First-principles data

## HfNbZrTiO8 in Pm
DFT (PBEsol) results
mass per unit volume: 6.836 g/cc
mean nearest-neighbour distance: 2.023 angstrom
length of lattice vector a: 5.312 angstrom
b: 3.357 angstrom
c lattice constant: 7.613 angstrom
β angle of the conventional unit cell: 105.5 degrees

## WMoS3Se in #8, nanosheet, 2 ML
rev-vdW-DF2 results
remark: doubtful
CBM depth below vacuum: 4.87 eV

## HfSSe in #156, nanosheet, 4 ML
HSE06 hybrid DFT results
remark: doubtful
IP: 6.09 eV

## AlCu(11-20) surface in #166, d_slab = 6.9 Å
DFT (PBEsol) results
surface formation energy: 1.30 J m-2

## Ca2GeO4 (calcium orthogermanate) in #14
DFT (PBEsol) results
calculated largest eigenvalue gap in the neighborhood of the Fermi level: 3.979 eV
calculated electronic gap between occupied and empty levels: 3.979 eV

## CuO (copper(II) oxide) in #131, (101) surface, d_slab = 5.1 Å
r2SCAN meta-GGA results
vacuum work function: 5.57 eV
experiment: CuO (C2/c): work function 5.34 eV (photoemission)

## CdHgCl4 in #12, nanosheet, 2 ML
HSEsol results
calculated minimum direct band gap: 3.756 eV

## CuZnO2 in #156, substitutional Ga impurity at the Zn site (GaZn), doped with 25% gallium
DFT (PBEsol) results
N(E) within ~0.4 eV of E_F: 0.577 states/eV per atom

## VCr2O6 in P42/mnm, Fe substituting for V, 1 in 4
r2SCAN meta-GGA results
calculated electronic gap between occupied and empty levels: 0.000 eV

## TiNbGe2Si2(100) surface in #5, d_slab = 8.5 Å
DFT (PBE) results
remark: doubtful: the k-mesh, or the interpolation on it, may be too coarse
N(E) within ~0.2 eV of E_F: 0.586 states/eV per atom

## NbMo2CN2(11-20) surface in #156, d_slab = 8.8 Å
DFT (PBE) results
vacuum work function: 4.28 eV

## Hf3Ge3N8 in #146, substitutional C impurity at the N site (CN) (next to 3 Ge), 1/16 substitution
r²SCAN+rVV10 results
remark: doubtful: it includes the strain energy of another functional's geometry
ΔE_sub: 2.02 eV

## InGaS2, nanosheet
HSE06 hybrid DFT results
calculated largest eigenvalue gap in the neighborhood of the Fermi level: 2.857 eV
calculated electronic gap between occupied and empty levels: 2.857 eV

## HfZr2TiN2(010) surface in #38, d_slab = 11.4 Å
DFT (PBEsol) results
mean nearest-neighbour distance: 2.153 angstrom
vertical distance between the film's topmost and bottommost nuclei: 10.43 angstrom
shortest interatomic distance d_min: 2.079 angstrom

## Ga2S3 (gallium sesquisulfide) in #148, (11-20) surface, d_slab = 6.2 Å
RPBE+D3 results
remark: doubtful: it includes the strain energy of another functional's geometry
surface formation energy: 0.17 J m-2

## zinc-blende AlP in F-43m, (110) surface, 9.7 Å film
DFT (PBEsol) results
IP: 5.72 eV